Calculated properties

When Pb3Ge5 [Cm] is calculated with PBEsol, the average Pb-site bond length (4 nearest neighbors) is 3.070 Å.
When alpha-GeTe [R3m] (+1.5% uniaxial strain along [11-20], other dimensions held) is calculated with PBEsol, the E$_{strain}$ is 1.787 meV atom⁻¹ and the uniaxial tensile stress (negative in compression) is 1.519 GPa.